First-principles data

| compound | system | theory | total magnetic moment per cell [μB] | largest atomic spin magnetic moment [μB] |
|---|---|---|---|---|
| benitoite-type BaSi₄O₉ | Nb atom occupying a Si lattice site (Nb_Si) (6-fold site), 1 in every 8 substituted | r2SCAN | 1 | 0.590 |